When YMg5Pt2 intermetallic (Immm) is calculated with r²SCAN, the electrons per atom (filled shells, Y 4d) is 2.2, the band centre from the Fermi level (filled shells, Y 4d) is -2.23 eV, the electrons per atom (filled shells, Pt 5d) is 9.4 and the band centre from the Fermi level (filled shells, Pt 5d) is -3.52 eV.
When the sodium thallium iron bromide NaTlFeBr5 (C2/c) is calculated with r2SCAN+U+rVV10, the electrons per atom (filled shells, Tl 6s) is 2.0, the band centre from the valence band top (filled shells, Tl 6s) is -3.22 eV, the electrons per atom (filled shells, Tl 6p) is 0.8, the electrons per atom (filled shells, Fe 3d) is 5.9, the band centre from the valence band top (filled shells, Fe 3d) is -5.81 eV and the electrons per atom (filled shells, Br 4p) is 5.5.
When ScCo4Cu (F-43m) is calculated with r²SCAN, the electrons per atom (filled shells, Sc 3d) is 2.1, the band centre from the Fermi level (filled shells, Sc 3d) is -2.39 eV, the electrons per atom (filled shells, Co 3d) is 7.8, the band centre from the Fermi level (filled shells, Co 3d) is -2.84 eV, the electrons per atom (filled shells, Cu 3d) is 9.7 and the band centre from the Fermi level (filled shells, Cu 3d) is -2.82 eV.
We ran r²SCAN on SrPdZn intermetallic (P63/mmc) and found that its electrons per atom (filled shells, Pd 4d) is 9.7, its band centre from the Fermi level (filled shells, Pd 4d) is -2.96 eV, its electrons per atom (filled shells, Zn 3d) is 10 and its band centre from the Fermi level (filled shells, Zn 3d) is -7.44 eV.